Calculated properties

DFT-PBEsol predicts that ZnZrO3 (zinc zirconate) (space group Pnma) has a Debye temperature derived from elastic moduli of 540.2 K and a directional harmonic mean hole mass ⟨1/mh*⟩⁻¹ of 0.962 m₀.
HSE06+D3(BJ) predicts that Br1 H2 La1 (space group R-3m) has an effective mass of electrons of 1.84 m₀.
DFT-HSE06 predicts that Ta3Nb2Fe (space group Cmmm) (spins alternating (010) planes) has a calculated band-gap energy of 0.0 eV.
DFT-PBEsol predicts that Ge4 Ni1 Pd2 Pt1 (space group Pm) has a volume of 15 Å³/atom.
DFT-r2SCAN predicts that Cu1 F6 In1 Rb1 (space group P-31m) has a crystallographic density Dx of 3.982 g/cm³, an average nearest-neighbor distance of 2.130 Å, a lattice parameter a of 5.625 Å and a c-axis length of 11.50 Å.
MACE-MPA-0 (machine-learned potential) predicts that Co1 Nb1 (space group Pmma) has a formation energy of -0.1 eV/atom.
PBEsol+DMFT gives MnN (manganese mononitride) (space group I4/mmm) (-1% isotropic strain within the (100) plane) a largest local d moment surviving at long times in the paramagnet of 3.139 Bohr magnetons and an instantaneous d-shell moment (maximum over sites) of 3.420 Bohr magnetons.
DFT-r2SCAN predicts that Cu2Al3 (space group I4/mmm) has a crystallographic density Dx of 5.013 g/cm³, an average nearest-neighbor distance of 2.605 Å, a lattice parameter a of 2.741 Å, a c-axis length of 18.34 Å and an average distance from the Cu site to its 8 nearest neighbors of 2.606 Å.
DFT-r2SCAN gives Ag1 Au1 Cu8 (space group P2/m) a bulk elastic modulus of 150 GPa.
DFT (LDA) gives Ni1 Zn1 (space group Pm-3m) (constrained to the NiNb lattice) a density of states N(E) averaged over approximately EF ± 0.2 eV of 0.669 states/eV per atom, an average electron speed at the Fermi level of 4.450 10⁵ m/s and a highest spin moment of any atom of 0.000 Bohr magnetons.
TM predicts that Ca2LaBiO6 (space group R-3) (remark: doubtful) has a directional harmonic mean hole mass ⟨1/mh*⟩⁻¹ of 3.173 m₀.
DFT-r2SCAN predicts that Ag2 Ca1 Li2 P2 (space group R-3m) has a lattice parameter a of 4.313 Å, a c-axis length of 22.75 Å, a crystallographic density Dx of 4.508 g/cm³, an average nearest-neighbor distance of 2.603 Å, a shortest Li–X distance (X in the first shell) of 2.541 Å and a longest Li bond length in the first coordination shell of 3.352 Å.
DFT-PBEsol predicts that LaFeAl2O6 (space group P4/mmm) (remark: not the ground state) has a total magnetic moment per atom of 0.5 Bohr magnetons per atom.
DFT-r2SCAN predicts that Al1 Co3 Ru3 (space group R3m) (-3.6% [0001] uniaxial strain) (remark: not the ground state) has a density of states N(E) averaged over approximately EF ± 0.2 eV of 0.862 states/eV per atom, a spin polarization ratio near the Fermi energy of -27.62 % and a highest spin moment of any atom of 2.069 Bohr magnetons.
DFT-r2SCAN predicts that Cu1 Hf1 Sn1 (space group P6_3mc) (remark: doubtful: the k-mesh, or the interpolation on it, may be too coarse) has a density of states N(E) averaged over approximately EF ± 0.2 eV of 0.354 states/eV per atom.
GFN1-xTB (tight binding) predicts that Ru9Al (space group P-6m2) (-0.5% biaxial strain in the (11-20) plane) has a volume of 14 Å³/atom.